DFT results

| formula | case | method | remark | substitution energy (Si taken from solid Si, Ni returned to ferromagnetic solid Ni) [eV] | segregation energy (from the like site 5.0 Å deep, negative if this site is favored) [eV] |
|---|---|---|---|---|---|
| Si_Ni antisite 0.1 Å below the Ni/Si-terminated NiSi(010) surface | axes chosen so that b < a < c | BEEF-vdW on rescaled rev-vdW-DF2 geometries | the same calculation in rev-vdW-DF2 missed its lab check on pure metals | 0.81 | -1.67 |